Simulation summary

Within r2SCAN+rVV10 with HSE06 band edges, rhombohedral Al2O3 (0001) contacted by CsCl-type YbPd (111) (remark: this method failed a lab check: a barrier's change between two metals on one substrate) is found to have a Schottky barrier height for electrons of 3.76 eV and a Schottky barrier height for holes of 4.44 eV. Within r2SCAN with HSE06 band edges, Os on In2AsP(001) (remark: this method failed a lab check: a barrier's change between two contacts on one III–V crystal; this method failed a lab check: a barrier's change between two nitrides or other such compounds on Si or Ge) is found to have a Schottky barrier height for electrons of -0.02 eV and a Schottky barrier height for holes of 0.77 eV. Within r2SCAN with HSE06 band edges, ScPd on AlN(0001) (remark: this method failed its lab check) is found to have a Schottky barrier height for electrons of 2.71 eV and a Schottky barrier height for holes of 2.90 eV. orthorhombic PtGeSe (010) contacted by marcasite-type CuSe2 (101) was studied in r2SCAN+rVV10 with HSE06 band edges (remark: this method failed a lab check: a barrier's change between two metals on one substrate), where its Schottky barrier height for electrons equals 0.51 eV and its Schottky barrier height for holes equals 0.39 eV.